First-principles data

Formula; Case; Theory; Remark; Result
amorphous SiBCN containing 8 atomic percent hydrogen (modeled as Si28B24N54C8H10); reaction Si-C + CH3OH → Si-OCH3 + H-C of one molecule with one Si-C bond, at one 1.82 Å bond picked for a low transition state, with the attacked Si bonded to 3 N and 1 C, and the leaving C to 1 B and 2 Si at angles of 106° and 133° to the bond; r²SCAN on r²SCAN+rVV10 geometries; "the same calculation in r2SCAN+rVV10 missed its lab check on reaction energies; the glass is a bond-switching model; other bonds change too; this glass's gap and easiest reactions may be those of defects; the attacked bond doesn't fully break; counted from a lower form of the glass"; reaction energy ΔE referenced to the isolated molecule and the bare glass, negative if favorable -0.54 eV
amorphous In-Ga-Zn-O (In:Ga:Zn = 1:2:1); "Ga atom (neighbours O at 1.90, 1.92, 1.99 and 2.01 Å; H at 1.63 Å; nearest metal Ga at 2.84 Å; 1.63 Å from the defect) at interstitial H (charge -1; as H on metal; nearest metals Ga at 1.6 Å, Ga at 1.8 Å, Ga at 2.8 Å, In at 3.0 Å and Ga at 3.2 Å)"; LAK ΔSCF on r²SCAN geometries; "not checked against measurements; a learned potential made the glass; usually not the lowest form at this charge; without the cell's charged background, about 0.2 eV higher per unit of positive charge"; core-electron binding energy shift ΔCEBE of Ga 2p from the Ga mean in the defect-free film -0.60 eV
free pair of neutral lutetium and lead atoms; lowest electronic state found, relative to the separate atoms; scalar-relativistic Hartree-Fock; "not checked against measurements; lacks spin-orbit coupling, which matters here"; "interaction energy ΔE_int at 1.2 Å 143.3 eV; interaction energy ΔE_int at 1.3 Å 96.66 eV; interaction energy ΔE_int at 1.4 Å 65.82 eV; interaction energy ΔE_int at 1.5 Å 45.12 eV; interaction energy ΔE_int at 1.6 Å 31.08 eV; interaction energy ΔE_int at 1.8 Å 14.87 eV"
bixbyite Sc2O3; V_Sc–N_O center, charge -3, C1 symmetry; PBEsol at r²SCAN's lattice; the defect has a further local mode, which wasn't calculated; average distance between the defect N atom and 3 neighboring Sc atoms 2.093 Å